Calculated properties

At the HSE06 on r2SCAN geometries level, an O atom (bonded to 1 In and 3 Zn; 2.69 Å from the defect) at an O vacancy holding two H (charge +2; as one H on metal and a hydroxyl; the missing O was bonded to 2 In, 1 Ga and 1 Zn; nearest metals Ga at 1.7 Å, Zn at 2.2 Å, In at 2.3 Å, In at 2.3 Å and In at 3.7 Å) in a-InGaZnO4 model prepared by cooling at 270 K/ps (remark: such values missed their lab check; a learned potential made the glass) shows a C_Q (e²qQ/h) of ¹⁷O of 3.12 MHz.

According to HSE06 on r2SCAN geometries, an O atom (bonded to 2 In and 2 Zn at 1.98 to 2.17 Å) in amorphous In-Ga-Zn oxide (In:Ga:Zn = 5:1:6) (defect-free, quenched sample 3) (remark: such values missed their lab check; a learned potential made the glass) has a C_Q (e²qQ/h) of ¹⁷O of -2.30 MHz.